We ran HSE12s on the neutral In vacancy in Zr3Co2In3 in P31m (supercell size: 24 atoms) and found that its near-Fermi-level density of states (DOS, window half-width ≈ 0.4 eV) is 0.375 states/eV per atom.